Q: What does HSE06 ΔSCF on r²SCAN+rVV10 geometries give for a C atom (in C2H5O; bonded to 3 H and C) of reacted Si(OEt)4 (split into C6H15O3Si (on O) and C2H5O (on Si)) on dehydrated amorphous SiO2 with strained, exposed Si sites and 1.4 free OH/nm² (adsorbed at a surface density of 0.69 × 10¹⁴ per cm²) (remark: its lab check passed, but had no case like this; one small patch, and a learned potential made the glass; the surface is metastable, as it has a lower form; other products may be lower)?
A: The C 1s binding energy (referenced to the vacuum level of the adsorbate-free surface, calibrated to one measured line) is 290.64 eV.